First-principles data

| Formula | Case | Functional | Remark | Result |
|---|---|---|---|---|
| a Si dangling bond (backed by three Si) near the interface of HfO2 on Si(001) | 0.7 Å into the Si from interface 2, the lower (001) face of Si against HfO2, total charge 0, reaction: Si-H + NH3 → Si-NH2 + H2 | HISS | one path at one site in one model; an end point may not be fully relaxed; not checked against measurements | ΔEIS relative to a lone neutral passivated DB and NH3 gas -0.46 eV |
| As dangling bond (backed by one Al, one Ga and one In) near the interface of Al2O3 on As-terminated In0.5Ga0.5As(001) | 1.0 Å into the In0.5Ga0.5As from interface 2, the lower As-terminated (001) face of In0.5Ga0.5As against Al2O3, total charge 0, reaction: As-H + NH3 → As-NH2 + H2 | HSE06 | one path at one site in one model; an end point may not be fully relaxed; not checked against measurements | ΔEIS relative to a lone neutral passivated DB and NH3 gas 0.32 eV |
| unsaturated bond on a Ga atom bonded to three N atoms, close to the interface of SiO2 on the polar faces of GaN | 0.7 Å into the GaN from interface 1, the Ga face, (0001), of GaN against SiO2, total charge 0, reaction: among the atoms of Ga-H + NH3, a step that breaks Ga-H and N-H and forms Ga-N and H-H | HISS | one path at one site in one model; not checked against measurements | ΔEIS relative to a lone neutral passivated DB and NH3 gas -1.52 eV; relative energy of the final state (zero = neutral passivated site alone + NH3 gas) -0.15 eV |